First-principles data

* YPb₂VO₆ (yttrium lead vanadium oxide) (Amm2): PBEsol mean electron mass 1.16 electron masses
* GaAl₂As₃ (gallium aluminum arsenide) (P3m1): PBEsol volume 23.0 Å³ per atom
* HfGeSi₂O₈ (Pmmm): MACE-MPA-0 (machine-learned potential) shear modulus (Hill average) 137.6 GPa, Young's modulus (Hill average) 344.2 GPa, highest zone-centre vibration of the computed cell 914.5 cm⁻¹, Poisson's ratio (Hill average) 0.251, longitudinal speed of sound in a polycrystal 8.139 km/s, transverse speed of sound in a polycrystal 4.695 km/s
* Mn-Fe-Pt-Ni compound MnFePtNi (P4mm), (110) surface plane, thickness t = 9.5 Å: PBEsol work function 4.75 eV
* rutile GeO2 (P42/mnm), (001) surface, 5.8 Å film: PBE mean distance to the nearest neighbour 1.827 Å, distance between the film's outermost nuclei 6.346 Å, shortest distance between two atoms 1.827 Å
* beta-Co(001) surface, thickness t = 3.5 Å: PBEsol work function 4.76 eV [experiment: Co (fcc, Fm-3m): work function 5 eV]
* β-FeB (Pnma), (001) surface, 9.9 Å film: PBEsol mean distance to the nearest neighbour 1.918 Å, distance between the film's outermost nuclei 8.917 Å, shortest distance between two atoms 1.684 Å
* TiO2(B) (C2/m), (001) surface, 12.4 Å film: PBEsol+U electron affinity 3.86 eV [experiment: TiO2 (phase not stated): electron affinity 4.2 eV (approximate, solar cell photoanode)]
* InAl₂GaO₆ (indium aluminum gallium oxide) (R3): MACE-MPA-0 (machine-learned potential) bulk modulus 192 GPa
* GaAlNAs (P3m1), neutral Al-on-Ga antisite, 36-atom cell, from the pure elements: PBE+D4 (remark: doubtful: it includes the strain energy of another functional's geometry) defect formation energy -1.10 eV
* TiPt₃Si₄ (titanium platinum silicide) (Pm): r2SCAN lattice constant a 5.543 Å, lattice constant b 3.563 Å, lattice constant c 6.193 Å
* HfZr₃O₈ (hafnium zirconium oxide) (Amm2), neutral vacant oxygen site (site 1 of 6), 24-atom supercell, referenced to the pure elements: rSCAN (remark: doubtful: it includes the strain energy of another functional's geometry) defect formation energy 6.63 eV
* BN (Fmm2), neutral vacant boron site, 24-atom simulation cell, +0.75% equibiaxial strain parallel to (010): LDA (remark: doubtful: the moment doesn't fit the electron count, so bands are partly filled on this k-mesh) net spin moment of the cell 2.5 μB, largest spin moment on one atom 0.421 μB
* Sn₂SSe₃ (Pc), 2D slab, 1-layer slab: PET-OMat-S+D3(BJ) (machine-learned potential) energy of formation -0.33 eV per atom
* MnP-type PtGe, tin dopant on a germanium site, substitution level 1/16: rev-vdW-DF2 (remark: doubtful: it includes the strain energy of another functional's geometry) substitution energy 0.36 eV
* Zn2SSe (R3m), neutral Zn vacancy (next to 1 S and 3 Se), 28-atom cell: r2SCAN mean outward shift of the defect site's first shell of neighbours -0.128 Å, largest shift of a host atom 0.164 Å
* AlB2-type ScB₂ (P6/mmm): AM05 density of states within about 0.2 eV of the Fermi level 0.306 states/eV per atom, mean Fermi velocity 6.150 10⁵ m/s
* Ge₂SeTe (Cm): GLLB-SC computed smallest direct gap 1.074 eV
* ZrHfO₄ (zirconium hafnium oxide) (I-4m2), (100) surface plane, thickness t = 6.0 Å: PBEsol (remark: doubtful: it includes the strain energy of another functional's geometry) surface energy 1.05 J/m²
* SnSi₅C₆ (Cm), aluminum dopant on a silicon site (site 3 of 5), substitution level 1/10: PBEsol substitution energy 1.39 eV
* HfSi, (10-10) film, about 13 Å thick, with Pt for the outermost Si: RPBE work function 4.02 eV
* Janus SnSSe (P3m1): HSE06@PBE computed smallest direct gap 2.004 eV
* Ge₄TeSe₃ (R3m): LDA shear modulus (Hill average) 33.06 GPa, Young's modulus (Hill average) 81.15 GPa, elastic constant C11 115.0 GPa, elastic constant C12 27.78 GPa, elastic constant C13 31.36 GPa, elastic constant C33 57.61 GPa
* Ba-Hg-Pb compound BaHgPb (C2/m): PBEsol density of states within about 0.4 eV of the Fermi level 0.334 states/eV per atom